DFT results

PET-OMAD-S (machine-learned potential) predicts that ScP2 (P6/mmm) (remark: without LO-TO splitting) has a highest Γ-point phonon frequency of 216 1/cm.
PET-OMAD-S+D3(BJ) (machine-learned potential) predicts that MgZnS2 (R3m) has an average κ_L at 300 K of 15.27 W/mK, a lattice thermal conductivity perpendicular to the c axis at 300 K of 16.76 W/mK, a lattice thermal conductivity κ_L along c at 300 K of 12.30 W/mK and a κ_l,avg (300 K, no isotope scattering) of 15.93 W/mK.